Computed values

orthorhombic InMg2AgS4 (space group Pmn2_1), elements: metals by r²SCAN → formation energy of the most stable exchange antisite pair 0.33 eV
orthorhombic Ir3Zr2Si5(1 0 1) slab (space group Ibam) by the study of adsorption in HSE06+D4 (starting from r2SCAN's structures) → adsorption energy E_ads of CO calculated using HSE06 with the D4 dispersion correction -1.85 eV
HfZr7 (space group P-6m2), (0001) surface, slab: large by the study of adsorption in BEEF-vdW (on RPBE's structures) → Bayesian error estimate for the CO adsorption energy (BEEF-vdW) 0.27 eV
LuPt2B (space group P6222) by r²SCAN → elastic shear modulus 57 GPa, tensile modulus 154 GPa
hexagonal In3Rh2Er3(30-31) slab (space group P-62m) by r²SCAN → surface energy γ 1.2 J/m2
orthorhombic ordered SbTe0.5S2.5 (space group Cmcm) by r2SCAN+D4 → mean atomic volume 30 Å3/atom
cubic V2ZrO7 (space group Pa-3) by r2SCAN+U → O vacancy formation energy E_vac at the surface 3.26 eV
wurtzite-derived WZn3N4(0 1 0) slab by r²SCAN → ionization energy 5.6 eV
tetragonal Cu2AgPSe4 (space group I-42m) by HSE06 → computed min. direct gap 1.40 eV, computed band gap with SOC 1.36 eV, mass density 5.47 g/cm³, formation energy ΔEcp relative to the most competing phases -3 meV/atom
Hf6Co16Ge7 (space group Fm-3m), (311) surface by r²SCAN → surface energy γ 2.3 J/m2
orthorhombic RuCs2O4(1 1 1) slab (space group Pnma) by r2SCAN+rVV10 → surface energy γ 0.3 J/m2
cubic FeBe15S16 (space group I-43m) by r²SCAN → mean atomic volume 15 Å3/atom
tetragonal Pt2BaS3 (space group P4_12_12), face: (1 1 0) by a search for surface states (r2SCAN) (remark: a learned potential puts a cut that couldn't be used 0.10 J/m² lower) → computed portion of the bandgap spanned by surface states 0.94 eV, computed extension of filled surface states into the gap from the valence band edge 0.17 eV, computed extent of unoccupied surface states into the band gap 0.77 eV
hexagonal Ni6LaSi4(10-10) slab (space group P-6m2), no spin by r²SCAN → surface energy γ 1.8 J/m2
cubic Rh2CoO4 (space group Fd-3m) by r2SCAN, with the LDA for the positron → positron lifetime in the defect-free lattice 144.3 ps
tetragonal Al4PdNi15(1 1 5) slab (space group P4/mmm) by r²SCAN → r²SCAN ΔE_ads(H) -0.84 eV, ΔE_ads(OH) at the r²SCAN level -0.79 eV, E_ads(H) − E_ads(OH) (r²SCAN) -0.06 eV